{"compound": "Al2Ti7O15 (001)", "space_group": "C2/m", "method": "DFT (r2SCAN)", "γ_surf [J/m²]": 1.02}
{"compound": "NbCoB2", "space_group": "Pnma", "system": "(210) surface", "method": "DFT (r2SCAN)", "γ_surf [J/m²]": 2.71}
{"compound": "Ti2Ge (332)", "space_group": "I4/mcm", "method": "DFT (r2SCAN)", "γ_surf [J/m²]": 2.08}
{"compound": "Ni5(PO4)4 (1-10)", "space_group": "P-1", "method": "DFT (r2SCAN)", "γ_surf [J/m²]": 0.67}
{"compound": "TaPt3 (011)", "space_group": "Pmmn", "method": "r2SCAN+rVV10", "γ_surf [J/m²]": 2.82}
{"compound": "Cu2Te2Se (100)", "space_group": "P-1", "method": "DFT (r2SCAN)", "remark": "perhaps lowered by a distortion", "γ_surf [J/m²]": 0.20}
{"compound": "TaV2 Laves phase (211)", "space_group": "Fd-3m", "method": "DFT (r2SCAN)", "γ_surf [J/m²]": 2.97}
{"compound": "Y3BiO6", "space_group": "R-3", "system": "(0001) surface", "method": "DFT (r2SCAN)", "γ_surf [J/m²]": 0.90}